Computed values

crystal, space group, system, functional, remark, result
reaction CoCl2* + SiH3* → CoCl* + SiH3Cl* on the Co/Si-terminated CoSi(100) surface, -, -, harmonic transition-state theory on optB88-vdW//rev-vdW-DF2, the same calculation in rev-vdW-DF2 missed its lab check on barriers, "log10(kf/s⁻¹) at 200 °C, per site at unit coverages 4.5; log10(kf/s⁻¹) at 300 °C, per site at unit coverages 6.1; log10(kf/s⁻¹) at 400 °C, per site at unit coverages 7.1; log10 of the reverse rate constant in s⁻¹ at 300 °C, per site at unit coverages 9.3"
a-InGaO (In:Ga = 3:1), -, "O atom (bonded to 4 In; 2.92 Å from the defect) (the lower in coupling of 2 such) at an O vacancy holding two H (charge +2; as one H on metal and a hydroxyl; the missing O was bonded to 3 In; nearest metals In at 1.8 Å, In at 2.2 Å, In at 2.3 Å, In at 3.7 Å and In at 3.7 Å)", LAK on r2SCAN geometries, such values missed their lab check; a learned potential made the glass, ¹⁷O quadrupolar coupling constant C_Q 3.15 MHz
gaseous [InH2F]2, -, -, PBE0-D3(BJ), -, d_In-H (central atom-ligand bond) 1.700 angstrom; d_In-F (central atom-ligand bond) 2.139 angstrom; central In atomic charge from intrinsic atomic orbitals 0.93 e; QTAIM atomic charge q(In) at the central atom 1.43 e; distance between the two central atoms 3.366 angstrom
SiClI(ads) → SiCl(ads) + I(ads) on Si-terminated TaSi2(10-12), -, -, optB88-vdW//rev-vdW-DF2, not checked against measurements; the surface itself rearranges, ΔrE for separately adsorbed species -0.91 eV
amorphous InGaZnO4 of low density (5.24 g/cm³), -, "O atom (bonded to 1 In and 2 Ga; 3.29 Å from the defect) at an O vacancy (charge +2; the missing O was bonded to 2 Ga and 1 Zn; nearest metals Ga at 2.3 Å, Ga at 2.8 Å, Zn at 3.4 Å and In at 4.0 Å)", HSE06 on r2SCAN geometries, such values missed their lab check; a learned potential made the glass, ¹⁷O quadrupolar coupling constant C_Q 4.85 MHz
Zn in place of one Si atom in the top plane of the Si-terminated hexagonal MoSi2(10-11) surface, -, -, rev-vdW-DF2, this method missed its lab check on pure metals, formation energy of substitutional Zn on the Si site (referenced to the elemental solids) 0.73 eV; segregation energy E_seg with respect to the same type of site at a depth of 4.5 Å (negative if this site is favoured) -0.16 eV
the reaction Ta(NH3)Cp(CO)* → Ta(NH2)Cp(CO)* + H* on N-terminated ε-TaN(10-11), -, -, optB88-vdW//rev-vdW-DF2, this method puts whole depositions too far uphill, ΔrE for separately adsorbed species -1.67 eV
the gas-phase dissociative electron attachment e⁻ + Zr(NEtMe) → Zr + NEtMe⁻, -, -, ωB97M-V//ωB97X-D3(BJ), not checked against measurements; a ground state's spin is unsure; an atom's spin-orbit lowering may be too small, thermodynamic threshold energy at 0 K 2.82 eV
freestanding 10-cation-layer (010) slab cleaved from bulk C2/m β-Ga2O3, -, "hkl in the 12.2 × 3.0 × 5.8 Å cell setting, 4 H2O/69 Å² adsorbed on each face", r2SCAN+rVV10, not checked against measurements, "layer-averaged bond length for cation layer 1 (layer 1 outermost, both faces averaged) 1.884 angstrom; layer-averaged bond length for cation layer 2 (layer 1 outermost, both faces averaged) 1.930 angstrom; layer-averaged bond length for cation layer 3 (layer 1 outermost, both faces averaged) 1.928 angstrom; layer-averaged bond length for cation layer 4 (layer 1 outermost, both faces averaged) 1.931 angstrom; layer-averaged bond length for cation layer 5 (layer 1 outermost, both faces averaged) 1.929 angstrom"
clean W(110) surface, -, "reaction HexSH → C6H13S* + H* (by C-H scission; HexSH = hexanethiol), 1.13 nm² periodic slab model", r2SCAN+rVV10, -, transition-state Bader charge of the reacting W atom 0.27 e; transition-state Bader charge of the reacting C atom -0.18 e; transition-state Bader charge of the reacting H atom -0.23 e
clean rutile SnO2(110) surface, -, "reaction Sn(acac)4* + 4 H* (on O) → Sn vacancy holding 4 H + Sn(acac)4(g) at a top Sn atom (originally bonded to 5 O), in-plane supercell area: 1.29 nm2", rev-vdW-DF2//r2SCAN+rVV10, not checked against measurements; a state may be metastable; crowded by its periodic images; sensitive to the slab's thickness, desorption energy (E_des) of the etch product 3.26 eV
interstitial H in a stack of monoclinic ZrO2(010) between TiN(001) electrodes with 5.5 more O per nm², -, "7.6 Å from the electrode's outer plane at interface 1, in the monoclinic ZrO2, 9.2×10¹³ per cm²", r2SCAN, one site in one model; only one void was searched; not checked against measurements, "formation energy at the Fermi energy of the electrode, using the H2 molecule as the chemical potential reference 0.83 eV"
a-InGaZnO (In:Ga:Zn = 2:2:1), -, "In atom (bonded to 4 O at 2.01 to 2.10 Å), pristine structure from quench run 2", HSE06 on r2SCAN geometries, "such values missed their lab check, which had only other elements; a learned potential made the glass", quadrupole coupling constant C_Q of ¹¹⁵In 253 MHz
gallium(III) nitride (GaN), "P63mc, no. 186", "manganese on the gallium site at the (10-10) inversion domain boundary (IDB*), q = -1", HSE06 on r2SCAN geometries, not checked against measurements, segregation energy at the site closest to the fault plane (negative = bound) -0.077 eV
cleavage of the Si–O bond by the oxygen atom of NH2OH in a Si(OH)F2-OSiH3 cluster representing SiO2 in water, -, "microsolvated by 3 extra waters, 1 mol/L etchant, associative route", DLPNO-CCSD(T)/CBS//B3LYP-D4 plus ωB97M-V/SMD solvation, this method missed its lab check, "relative Gibbs energy of intermediate 3 (adduct, 25 °C, separated reactants = 0) 60.1 kJ mol⁻¹; ΔG(isolated reactants → Si–O cleavage TS4) at 25 °C 58.6 kJ mol⁻¹; ΔG(separated reactants → product complex) at 25 °C 15.0 kJ mol⁻¹"
Rh(111) clean surface, -, "reaction C5H5* + H* → CpH (ligand's removal by adsorbed hydrogen; following CpH → C5H5* + H*), 0.99 nm² simulation cell", r2SCAN+rVV10, not checked against measurements; r2SCAN+rVV10's magnetism here may be an artefact, "energy change of reaction, final state = separated products 3.32 eV; reaction energy with products still adsorbed 0.71 eV; product desorption energy 2.61 eV"
the gas-phase dissociation SnCl2(NH2) → SnCl(NH2) + Cl, -, -, r2SCAN-D4//ωB97X-D3(BJ), not checked against measurements, bond cleavage energy at 0 K 2.13 eV
Sc on Mo's site in free-standing monolayer 2H-MoTe2, -, -, HSE06, "the spin is unsure; such sites, shapes and spins missed their lab check", overall spin moment when the charge is +1 2 μB; overall spin moment when the charge is 0 3 μB; overall spin moment when the charge is -1 2 μB
2H-tungsten diselenide, -, substitutional In on the W site (In_{W}), DD-RSH-CAM, -, "minimum In–Se interatomic distance in charge state 0 2.66 angstrom; In displacement from the ideal lattice site, charge state 0 0.10 angstrom; minimum In–Se interatomic distance in charge state -1 2.65 angstrom; In displacement from the ideal lattice site, charge state -1 0.07 angstrom; minimum In–Se interatomic distance in charge state -2 2.63 angstrom; In displacement from the ideal lattice site, charge state -2 0.10 angstrom"
a-InZnO (In:Zn = 1:2), -, "O atom (bonded to 1 In and 3 Zn; 3.96 Å from the defect) at an O vacancy holding two H (charge +2; as one H on metal and a hydroxyl; the missing O was bonded to 2 In and 2 Zn; nearest metals Zn at 1.9 Å, In at 2.0 Å, In at 2.3 Å, Zn at 3.0 Å and Zn at 3.5 Å)", r2SCAN, "not checked against measurements; a learned potential made the glass; without the cell's charged background, about 0.2 eV higher per unit of positive charge; with the core hole its sign may differ", "O 1s BE shift (initial state only) vs. mean O BE of the defect-free film -0.02 eV; ΔEB(O 1s, initial state) with respect to the same site in the defect-free cell 0.25 eV"
the gas-phase dissociation SnCl3(OAc)⁺ (rearranged) → SnCl2(OAc) + Cl⁺, -, -, ωB97M-V//ωB97X-D3(BJ), not checked against measurements, dissociation energy at 0 K 6.26 eV
(01-12) InF3, -, "reaction In(acac)* + F* + Hacac(g) → In(acac)2* + HF(g) at a top In atom (originally bonded to 6 F), in-plane supercell area: 1.17 nm2", rev-vdW-DF2//r2SCAN+rVV10, not checked against measurements; a state may be metastable; crowded by its periodic images, ligand-uptake reaction energy 0.14 eV
the reaction RhH(PF3)4* → Rh(PF3)4* + H* on Al/Rh-terminated RhAl(110), -, -, harmonic transition-state theory on RPBE//rev-vdW-DF2, "further bonds break past the saddle; the reactant is unbound in this method, so this means little", base-10 logarithm of the forward reaction rate constant in s⁻¹ at 200 °C 4.3; base-10 logarithm of the forward reaction rate constant in s⁻¹ at 300 °C 5.7; base-10 logarithm of the forward reaction rate constant in s⁻¹ at 400 °C 6.8
"hydroxylated monoclinic ZrO2(-111), with 4.5 bridging OH per nm²", -, "tetrakis(dimethylamido)zirconium adsorbed on a full inhibitor layer of bis(dimethylamino)dimethylsilane (bound by SiMe2(NMe2)2 + H* → SiC4H12N* + C2H7N; 2.3 per nm²), less one molecule per cell,, 1.33 nm² cell, gas at 10 Pa", transition-state theory on rev-vdW-DF2//r2SCAN+rVV10, not checked against measurements; with estimated vibrations, "lg θeq for molecular adsorption at 250 °C, with no reactions considered -6.9"
180° polarization domain wall on (10-10) in wurtzite-structure ZnS, -, "zigzag 180° wall with IDB* atomic structure, -4% biaxial strain ⊥ Ps", HSE06 on r2SCAN+rVV10 geometries, not checked against measurements; small changes of the gap are unreliable, "calculated energy band gap (of a single domain, on the supercell's k-mesh) 3.3 eV; calculated energy band gap (with the walls, on the supercell's k-mesh) 3.4 eV; VBM shift relative to a single domain -0.01 eV; conduction band edge relative to a single domain's 0.07 eV"
Hf0.5Zr0.5O2 in the monoclinic P21/c phase with cation-site fractions of 3.12% Y and 3.12% Sc and a compensating O-site vacancy fraction of 1.56%, -, "relaxed lattice parameters and positions (zero stress), one Hf15Zr15YScO63 SQS, no configurational averaging", PBEsol, not checked against measurements, ΔE vs. Pca2_1 -50.3 meV per formula unit
C-doped Σ27(115)[1-10] STGB in fcc Cu, -, "interstitial site of lowest energy, 1 impurity atom per 1.00 nm²", r2SCAN, this method missed its lab check, E_seg relative to an interstitial site in bulk Cu (negative if bound) -0.55 eV
clean RuAl(110) surface, -, "C atom (bonded to 3 H and N; one of 4 alike) of intact adsorbed SiMe2(NMe2)2, adsorbed at an areal density of 1.00/nm²", r2SCAN ΔSCF on r2SCAN+rVV10 geometries, not checked against measurements; the hole is probably overscreened in this small cell, "binding-energy shift ΔEB of the C 1s level from that of C bound to 3 H and N in gaseous (CH3)2Si[N(CH3)2]2 after addition of the adsorbate-free surface's work function φ -0.42 eV; final-state (screening) part of the C 1s shift (relative to C bonded to 3 H and N in gaseous SiMe2(NMe2)2, after adding the adsorbate-free surface's work function) -2.15 eV"
H2O* → OH* + H* on Ir(211), -, -, harmonic transition-state theory on optB88-vdW//rev-vdW-DF2, the same calculation in rev-vdW-DF2 missed its lab check on barriers, "base-10 logarithm of the forward reaction rate constant in s⁻¹ at 200 °C 6.9; base-10 logarithm of the forward reaction rate constant in s⁻¹ at 300 °C 7.8; base-10 logarithm of the forward reaction rate constant in s⁻¹ at 400 °C 8.4; log10 of the reverse rate constant in s⁻¹ at 300 °C, per site at unit coverages 1.9; log10 of the reactive sticking coefficient at 300 °C -1.3"
"H–O pair (neutral atoms, isolated)", -, "lowest state found, E(AB) − E(A) − E(B)", scalar-relativistic Hartree-Fock, not checked against measurements, interaction energy ΔE_int at 0.25 Å 148.7 eV; interaction energy ΔE_int at 0.3 Å 97.71 eV; interaction energy ΔE_int at 0.35 Å 64.73 eV; interaction energy ΔE_int at 0.4 Å 42.82 eV; interaction energy ΔE_int at 0.45 Å 27.99 eV; interaction energy ΔE_int at 0.5 Å 17.84 eV
amorphous In-Zn oxide (In:Zn = 5:1), -, "O atom (bonded to 2 In and 2 Zn; to 3 In and 1 Zn without the defect; 3.31 Å from the defect) at an O vacancy holding one H (charge +1; as H on metal; the missing O was bonded to 4 In and 1 Zn; nearest metals Zn at 1.9 Å, In at 2.4 Å, In at 2.6 Å, In at 2.8 Å and In at 2.8 Å)", r2SCAN, "not checked against measurements; a learned potential made the glass; without the cell's charged background, about 0.2 eV higher per unit of positive charge; with the core hole its sign may differ", "O 1s BE shift (initial state only) vs. mean O BE of the defect-free film 0.14 eV; ΔEB(O 1s, initial state) with respect to the same site in the defect-free cell 0.20 eV"
"surface-bound SiHCl3 on (210)-oriented HfSi (silicon termination, axial lengths b < c < a)", -, -, detailed balance with unit sticking on optB88-vdW//rev-vdW-DF2, "the same calculation in rev-vdW-DF2 missed its lab check on binding energies; some starts fell apart, so it may be short-lived", log10 of the thermal desorption rate constant k_des in s⁻¹ at 200 °C -0.9; log10 of the thermal desorption rate constant k_des in s⁻¹ at 300 °C 2.1; log10 of the thermal desorption rate constant k_des in s⁻¹ at 400 °C 4.2